Simulation summary

crystal  system  method  d(Si-Ge) of the new bond, product [Å]  d(Cl-Si) of the new bond, product [Å]
otherwise H-passivated Si(001)-2×1 surface  reaction SiCl4(g) → SiCl3* + Cl* (dissociative adsorption; SiCl3 goes to the Ge atom and Cl to the Si atom) at the two atoms of one dimer (bare Si and bare Ge), 2.36 nm² cell  r2SCAN+rVV10  2.38  2.08